Computed values

monoclinic AgAu$_2$CsSe$_2$ (#12), -1.6% equibiaxial strain in (001)
functional: DFT (r2SCAN)
hole effective mass (harmonic mean over directions): 0.480 m₀
E$_{strain}$: 0.848 meV per atom
direction-averaged in-plane stress σ$_{ip}$ (positive for tension): -0.275 GPa

monoclinic Ba$_2$O$_8$Si$_3$ (#4), -0.75% equibiaxial strain in (001)
functional: DFT (r2SCAN)
remark: doubtful
hole effective mass (harmonic mean over directions): 5.320 m₀

trigonal AlAsCsH (#156), +1.6% equibiaxial strain in (0001)
functional: DFT (r2SCAN)
hole effective mass (harmonic mean over directions): 1.245 m₀
E$_{strain}$: 3.481 meV per atom
direction-averaged in-plane stress σ$_{ip}$ (positive for tension): 1.381 GPa

tetragonal CaS$_3$Sn$_2$ (#139)
functional: GLLB-SC
hole effective mass (harmonic mean over directions): 0.109 m₀